Simulation summary

3C-SiC in F-43m, Te(C) defect, [defect] = 1×10²⁰ cm⁻³, q = +2, ignoring scattering from mobile carriers by r²SCAN + T-matrix and Boltzmann transport (remark: this method missed its lab check on dopants that give free carriers; the defect's scattering is probably a little low; may not be converged in the phonon mesh) → lattice thermal conductivity at 200 K 226 W/(m K), lattice thermal conductivity at 400 K 147 W/(m K), lattice thermal conductivity at 600 K 110 W/(m K)